Cr2C [Pbcn] was studied in DFT (r2SCAN), where its plasma frequency equals 2.00 eV, its rms Fermi velocity equals 1.76 ×10⁵ m/s, its resistivity times mean free path equals 23.4 ×10⁻¹⁶ Ω m², its lowest plasma frequency equals 1.65 eV, its highest plasma frequency equals 2.20 eV and its resistivity times mean free path along best axis equals 18.6 ×10⁻¹⁶ Ω m².
AuRh3Y4 [No. 123] was studied in DFT (r2SCAN), where its plasma frequency equals 4.74 eV, its rms Fermi velocity equals 5.76 ×10⁵ m/s, its resistivity times mean free path equals 13.9 ×10⁻¹⁶ Ω m², its lowest plasma frequency equals 4.69 eV, its highest plasma frequency equals 4.86 eV and its resistivity times mean free path along best axis equals 13.2 ×10⁻¹⁶ Ω m².
MgNi3In2 [Cmmm] was studied in DFT (r2SCAN), where its plasma frequency equals 5.79 eV, its rms Fermi velocity equals 6.16 ×10⁵ m/s, its resistivity times mean free path equals 9.30 ×10⁻¹⁶ Ω m², its lowest plasma frequency equals 5.57 eV, its highest plasma frequency equals 5.98 eV and its resistivity times mean free path along best axis equals 9.01 ×10⁻¹⁶ Ω m².
Within DFT (r2SCAN), CoS8V3 [No. 186] is found to have a plasma frequency of 0.95 eV, a rms Fermi velocity of 1.20 ×10⁵ m/s, a resistivity times mean free path of 71.6 ×10⁻¹⁶ Ω m², a lowest plasma frequency of 0.74 eV, a highest plasma frequency of 1.28 eV and a resistivity times mean free path along best axis of 43.0 ×10⁻¹⁶ Ω m².
Within DFT (r2SCAN), BaAg6P2 [P4/mmm] is found to have a plasma frequency of 4.03 eV, a rms Fermi velocity of 7.35 ×10⁵ m/s, a resistivity times mean free path of 24.3 ×10⁻¹⁶ Ω m², a lowest plasma frequency of 3.68 eV, a highest plasma frequency of 4.65 eV and a resistivity times mean free path along best axis of 20.5 ×10⁻¹⁶ Ω m².
Within DFT (r2SCAN), Al12CaNi6 [No. 166] is found to have a plasma frequency of 1.66 eV, a rms Fermi velocity of 3.56 ×10⁵ m/s, a resistivity times mean free path of 69.7 ×10⁻¹⁶ Ω m², a lowest plasma frequency of 1.56 eV, a highest plasma frequency of 1.86 eV and a resistivity times mean free path along best axis of 52.7 ×10⁻¹⁶ Ω m².
AuCaGa3 [No. 107] was studied in DFT (r2SCAN), where its plasma frequency equals 6.04 eV, its rms Fermi velocity equals 9.23 ×10⁵ m/s, its resistivity times mean free path equals 12.8 ×10⁻¹⁶ Ω m², its lowest plasma frequency equals 5.83 eV, its highest plasma frequency equals 6.14 eV and its resistivity times mean free path along best axis equals 12.4 ×10⁻¹⁶ Ω m².
CoFe6Ir [No. 123] was studied in DFT (r2SCAN), where its plasma frequency equals 5.28 eV, its rms Fermi velocity equals 6.45 ×10⁵ m/s, its resistivity times mean free path equals 13.0 ×10⁻¹⁶ Ω m², its lowest plasma frequency equals 5.24 eV, its highest plasma frequency equals 5.30 eV and its resistivity times mean free path along best axis equals 13.0 ×10⁻¹⁶ Ω m².
Within DFT (r2SCAN), AgCu5 [No. 47] is found to have a plasma frequency of 8.44 eV, a rms Fermi velocity of 11.1 ×10⁵ m/s, a resistivity times mean free path of 7.83 ×10⁻¹⁶ Ω m², a lowest plasma frequency of 8.17 eV, a highest plasma frequency of 8.72 eV and a resistivity times mean free path along best axis of 7.46 ×10⁻¹⁶ Ω m².
Within DFT (r2SCAN), MgSiY [No. 62] is found to have a plasma frequency of 2.90 eV, a rms Fermi velocity of 3.68 ×10⁵ m/s, a resistivity times mean free path of 23.3 ×10⁻¹⁶ Ω m², a lowest plasma frequency of 2.43 eV, a highest plasma frequency of 3.15 eV and a resistivity times mean free path along best axis of 21.1 ×10⁻¹⁶ Ω m².
Within DFT (r2SCAN), CaCu2Zr [No. 123] is found to have a plasma frequency of 3.83 eV, a rms Fermi velocity of 4.07 ×10⁵ m/s, a resistivity times mean free path of 14.7 ×10⁻¹⁶ Ω m², a lowest plasma frequency of 2.15 eV, a highest plasma frequency of 4.44 eV and a resistivity times mean free path along best axis of 11.2 ×10⁻¹⁶ Ω m².
Within DFT (r2SCAN), L21 GaNbRu2 is found to have a plasma frequency of 1.22 eV, a rms Fermi velocity of 4.38 ×10⁵ m/s and a resistivity times mean free path of 147 ×10⁻¹⁶ Ω m².